Simulation summary

We ran r²SCAN on Y2Pt2Sn (space group C2/c) and found that its nearest neighbours (Pt–Pt) is 2.63 Å, its nearest neighbours (Pt–Sn) is 2.74 Å and its nearest neighbours (Y–Pt) is 2.94 Å.

We ran r²SCAN on BiScO3 (space group Pnma) and found that its nearest neighbours (Sc–O) is 2.12 Å and its nearest neighbours (Bi–O) is 2.23 Å.

We ran r2SCAN+rVV10 on AsP5 (space group Cm) and found that its nearest neighbours (P–P) is 2.23 Å and its nearest neighbours (As–P) is 2.33 Å.

We ran r²SCAN on lithium tantalate (LiTaO3) (space group Pnma, orthorhombic) and found that its nearest neighbours (Ta–O) is 1.91 Å and its nearest neighbours (Li–O) is 1.93 Å.

We ran r2SCAN+rVV10 on ordered ScOBr0.5Cl0.5 (space group Pmm2, orthorhombic) and found that its nearest neighbours (Sc–O) is 2.07 Å, its nearest neighbours (Sc–Cl) is 2.51 Å and its nearest neighbours (Sc–Br) is 2.64 Å.

When Sr6TiO8 (space group Fm-3m, cubic) is calculated with r²SCAN, the nearest neighbours (Ti–O) is 2.04 Å and the nearest neighbours (Sr–O) is 2.51 Å.

When sodium iron(III) sulfate (NaFe(SO4)2) (space group C2/m, monoclinic) is calculated with r2SCAN+U, the nearest neighbours (S–O) is 1.44 Å, the nearest neighbours (Fe–O) is 1.96 Å and the nearest neighbours (Na–O) is 2.38 Å.

When ordered AgBSe0.5S1.5 (space group C2, monoclinic) is calculated with r²SCAN, the nearest neighbours (B–S) is 1.93 Å, the nearest neighbours (B–Se) is 2.12 Å and the nearest neighbours (Ag–S) is 2.53 Å.